r2SCAN+rVV10 gives the 197Au Mössbauer spectrum of AuAsSe (Pca21) a quadrupole splitting (QS) at the Au site of 2.59 mm/s, an electric field gradient V_zz at Au of 24.3 ×10²¹ V/m² and an EFG asymmetry (Au) of 0.21. r2SCAN predicts that the 197Au Mössbauer spectrum of SrCa2Au2 (P4/mbm) has a quadrupole splitting (QS) at the Au site of 1.72 mm/s, an electric field gradient V_zz at Au of 15.4 ×10²¹ V/m² and an EFG asymmetry (Au) of 0.58. r2SCAN predicts that the 193Ir Mössbauer spectrum of Ba2Ir2As2N (P-1) has a quadrupole splitting (QS) at the Ir site of -0.72 mm/s, an electric field gradient V_zz at Ir of -4.54 ×10²¹ V/m² and an EFG asymmetry (Ir) of 0.41. r2SCAN gives the 197Au Mössbauer spectrum of Hf4RhAu (P4/mmm) a quadrupole splitting (QS) at the Au site of -2.26 mm/s, an electric field gradient V_zz at Au of -21.3 ×10²¹ V/m² and an EFG asymmetry (Au) of 0.00. r2SCAN predicts that the 197Au Mössbauer spectrum of Pt3Au2 (R-3m) has a quadrupole splitting (QS) at the Au site of -0.26 mm/s, an electric field gradient V_zz at Au of -2.49 ×10²¹ V/m² and an EFG asymmetry (Au) of 0.00. r2SCAN gives the 197Au Mössbauer spectrum of La3Au2Ge2 (C2/m) a quadrupole splitting (QS) at the Au site of 3.87 mm/s, an electric field gradient V_zz at Au of 35.7 ×10²¹ V/m² and an EFG asymmetry (Au) of 0.36. r2SCAN gives the 197Au Mössbauer spectrum of Sr2Au6ZnSi (R-3m) a quadrupole splitting (QS) at the Au site of -2.49 mm/s and an electric field gradient V_zz at Au of -23.1 ×10²¹ V/m². r2SCAN+rVV10 gives the 197Au Mössbauer spectrum of GdAuSnTe3 (Cmcm) a quadrupole splitting (QS) at the Au site of 0.49 mm/s, an electric field gradient V_zz at Au of 4.47 ×10²¹ V/m² and an EFG asymmetry (Au) of 0.51. r2SCAN+rVV10 predicts that the 197Au Mössbauer spectrum of CsAu2AsS4 (I222) has a quadrupole splitting (QS) at the Au site of -5.22 mm/s, an electric field gradient V_zz at Au of -48.7 ×10²¹ V/m² and an EFG asymmetry (Au) of 0.25. r2SCAN+rVV10 gives the 197Au Mössbauer spectrum of C20H28AuS6 (P-1) a quadrupole splitting (QS) at the Au site of 1.64 mm/s, an electric field gradient V_zz at Au of 14.6 ×10²¹ V/m² and an EFG asymmetry (Au) of 0.60. r2SCAN gives the 197Au Mössbauer spectrum of Cu5AuZnGa2 (Cmc21) a quadrupole splitting (QS) at the Au site of -1.43 mm/s, an electric field gradient V_zz at Au of -11.8 ×10²¹ V/m² and an EFG asymmetry (Au) of 0.95. r2SCAN predicts that the 197Au Mössbauer spectrum of La6CoAu2N (P21/c) has a quadrupole splitting (QS) at the Au site of -1.65 mm/s, an electric field gradient V_zz at Au of -13.9 ×10²¹ V/m² and an EFG asymmetry (Au) of 0.85. r2SCAN predicts that the 197Au Mössbauer spectrum of Ba2Pt4AuGe3 (P-4m2) has a quadrupole splitting (QS) at the Au site of 0.85 mm/s, an electric field gradient V_zz at Au of 8.02 ×10²¹ V/m² and an EFG asymmetry (Au) of 0.00. r2SCAN gives the 193Ir Mössbauer spectrum of La4IrSn3 (Pmm2) a quadrupole splitting (QS) at the Ir site of -5.16 mm/s, an electric field gradient V_zz at Ir of -31.0 ×10²¹ V/m² and an EFG asymmetry (Ir) of 0.70. r2SCAN gives the 197Au Mössbauer spectrum of AuGa8 (I4/mmm) a quadrupole splitting (QS) at the Au site of -0.10 mm/s, an electric field gradient V_zz at Au of -0.96 ×10²¹ V/m² and an EFG asymmetry (Au) of 0.00. r2SCAN predicts that the 193Ir Mössbauer spectrum of pyrochlore Gd2Ir2O7 has a quadrupole splitting (QS) at the Ir site of -1.72 mm/s, an electric field gradient V_zz at Ir of -11.2 ×10²¹ V/m² and an EFG asymmetry (Ir) of 0.00.